formula & method & energy from the start [eV] \\
\hline
Si: the Si(001) surface with 3 Cl added and 2 Si removed, structure 308fe4 & r2SCAN meta-GGA & -0.45 \\